Computed values

Within r2SCAN+rVV10, the (010) surface of Ti2CoNiSi2 (space group Pmc21) (6.9 Å film) is found to have a workfunction of 3.93 eV.

A slab model of the (110) surface of Ca3Mg2Al intermetallic (approximately 11 Å thick) was studied in TM, where its workfunction equals 3.13 eV.